Q: What does transition-state theory on optB88-vdW//r2SCAN+rVV10 give for tetrakis(dimethylamido)hafnium adsorbed on a full inhibitor layer of aniline (bound by aniline → C6H6N* + ½ H2; 2.0 per nm²) on W(110) (clean surface) (1.48 nm² cell, gas at 10 Pa) (remark: not checked against measurements; its electronic state is in doubt; with estimated vibrations)?
A: The log₁₀ of the equilibrium fractional surface coverage of the undissociated molecule at 250 °C, reactions excluded is -5.3.

Task: estimate the transition-state theory on ωB97M-V//r2SCAN+rVV10 result for HfCl4 adsorbed on a full inhibitor layer of tris(dimethylamino)(methyl)silane (bound by SiMe(NMe2)3 + H* → SiC5H15N2* + C2H7N; 1.4 per nm²), less one molecule per cell, on amorphous SiO2 surface with an OH density of 4.1 nm⁻² (1.45 nm² cell, gas at 10 Pa) (remark: not checked against measurements; one patch of a glass that a learned potential made; the slab has a lower form; with estimated vibrations).
Answer: log₁₀ of the equilibrium fractional surface coverage of the undissociated molecule at 250 °C, reactions excluded 0.0

Q: What does transition-state theory on r2SCAN+rVV10 give for HfCl4 adsorbed on β-Si3N4(0001) with mixed OH/NH termination (6.0 and 6.0 groups per nm², respectively) (1.50 nm² cell, gas at 10 Pa) (remark: not checked against measurements; includes a surface proton's move; the slab has a lower form)?
A: The log₁₀ of the equilibrium fractional surface coverage of the undissociated molecule at 250 °C, reactions excluded is -0.2.

Task: estimate the transition-state theory on optB88-vdW//r2SCAN+rVV10 result for (1-ethyl-1,4-cyclohexadiene)(ethylbenzene)ruthenium adsorbed on a full inhibitor layer of pyridine (bound by pyridine → pyridine*; 2.5 per nm²), less one molecule per cell, on Ru(0001) (clean surface) (1.57 nm² cell, gas at 10 Pa) (remark: not checked against measurements; with estimated vibrations).
Answer: log₁₀ of the equilibrium fractional surface coverage of the undissociated molecule at 250 °C, reactions excluded -1.4